Simulation summary

HSE06 on r2SCAN geometries predicts that a Ga atom (bonded to 4 O at 1.81 to 1.87 Å) in low-density amorphous InGaZnO4 (5.24 g/cm³) (pristine structure from quench run 7) (remark: such values missed their lab check; a learned potential made the glass) has a quadrupole interaction constant C_Q of the ⁷¹Ga nucleus of -17.8 MHz.